{"formula": "La3Y2In", "sg": "P-1", "xc": "r²SCAN", "remark": "metallic, and in good metals electrons carry most of the heat", "bulk-to-shear modulus ratio": 2.02, "v_l [km s⁻¹]": 3.16, "transverse sound velocity [km s⁻¹]": 1.73, "mean acoustic wave velocity [km s⁻¹]": 1.93, "θ_Debye [K]": 179, "minimum lattice thermal conductivity [W m⁻¹ K⁻¹]": 0.36}
{"formula": "RbAs2S4", "sg": "P-1, #2", "xc": "r²SCAN+rVV10", "bulk-to-shear modulus ratio": 1.36, "v_l [km s⁻¹]": 3.15, "transverse sound velocity [km s⁻¹]": 1.92, "mean acoustic wave velocity [km s⁻¹]": 2.12, "θ_Debye [K]": 216, "minimum lattice thermal conductivity [W m⁻¹ K⁻¹]": 0.46}
{"formula": "Ca2Pd3AuAs4", "sg": "P-4m2, #115", "xc": "r²SCAN", "remark": "metallic, and in good metals electrons carry most of the heat", "bulk-to-shear modulus ratio": 4.61, "v_l [km s⁻¹]": 4.07, "transverse sound velocity [km s⁻¹]": 1.67, "mean acoustic wave velocity [km s⁻¹]": 1.89, "θ_Debye [K]": 209, "minimum lattice thermal conductivity [W m⁻¹ K⁻¹]": 0.57}
{"formula": "Sr2Zn3", "sg": "Cmcm", "xc": "r²SCAN", "remark": "metallic, and in good metals electrons carry most of the heat", "bulk-to-shear modulus ratio": 2.66, "v_l [km s⁻¹]": 3.22, "transverse sound velocity [km s⁻¹]": 1.61, "mean acoustic wave velocity [km s⁻¹]": 1.81, "θ_Debye [K]": 178, "minimum lattice thermal conductivity [W m⁻¹ K⁻¹]": 0.39}
{"formula": "BaRhIrAs2", "sg": "I-4m2, #119", "xc": "r²SCAN", "remark": "metallic, and in good metals electrons carry most of the heat", "bulk-to-shear modulus ratio": 1.96, "v_l [km s⁻¹]": 4.11, "transverse sound velocity [km s⁻¹]": 2.27, "mean acoustic wave velocity [km s⁻¹]": 2.53, "θ_Debye [K]": 271, "minimum lattice thermal conductivity [W m⁻¹ K⁻¹]": 0.62}
{"formula": "LaCu6Si2", "sg": "P4/mmm", "xc": "r²SCAN", "remark": "metallic, and in good metals electrons carry most of the heat", "bulk-to-shear modulus ratio": 2.07, "v_l [km s⁻¹]": 5.30, "transverse sound velocity [km s⁻¹]": 2.88, "mean acoustic wave velocity [km s⁻¹]": 3.21, "θ_Debye [K]": 391, "minimum lattice thermal conductivity [W m⁻¹ K⁻¹]": 1.0}
{"formula": "MoFeP2", "sg": "P63/mmc, #194", "xc": "r²SCAN", "remark": "metallic, and in good metals electrons carry most of the heat", "bulk-to-shear modulus ratio": 1.43, "v_l [km s⁻¹]": 7.42, "transverse sound velocity [km s⁻¹]": 4.47, "mean acoustic wave velocity [km s⁻¹]": 4.94, "θ_Debye [K]": 619, "minimum lattice thermal conductivity [W m⁻¹ K⁻¹]": 1.6}
{"formula": "LaMg9Al3", "sg": "C2/m, #12", "xc": "r²SCAN", "remark": "metallic, and in good metals electrons carry most of the heat", "bulk-to-shear modulus ratio": 1.41, "v_l [km s⁻¹]": 6.13, "transverse sound velocity [km s⁻¹]": 3.70, "mean acoustic wave velocity [km s⁻¹]": 4.09, "θ_Debye [K]": 434, "minimum lattice thermal conductivity [W m⁻¹ K⁻¹]": 0.96}